Computed values

1. Zr2Mo2C3 (C2/m), (101) surface: r²SCAN workfunction 3.71 eV
2. MnFe2B4(114) (Immm): r²SCAN workfunction 4.62 eV
3. Tb2Al(103) (Pnma): r²SCAN workfunction 3.16 eV
4. Zr4FePt(112) (I422): r²SCAN workfunction 3.77 eV
5. Os2TaAl(211) (Fm-3m): r²SCAN workfunction 4.28 eV
6. Zr2Cd (I4/mmm), (109) surface: r²SCAN workfunction 3.74 eV
7. Hf3SnC (Cmcm), (130) surface: PBEsol workfunction 4.05 eV
8. Y5Ga2O2(031) (Imma): r²SCAN workfunction 3.36 eV
9. WGeAs(10-1) (C2/m): r²SCAN workfunction 4.86 eV
10. Ho3Pd3Ga8(123) (Immm): r²SCAN workfunction 4.20 eV
11. Li2Sm2Si3(021) (Cmcm): r²SCAN workfunction 3.08 eV
12. Mn5Co (Cmmm), (131) surface: r²SCAN workfunction 4.44 eV
13. AcHg2O (P4/nmm), (102) surface: r²SCAN workfunction 3.15 eV
14. CaRhAs2 (Cmcm), (131) surface: r2SCAN+rVV10 workfunction 4.21 eV
15. Sc4Se3S(201) (Cmmm): PBEsol workfunction 3.08 eV
16. BaZn (Pm-3m), (211) surface: r²SCAN workfunction 2.26 eV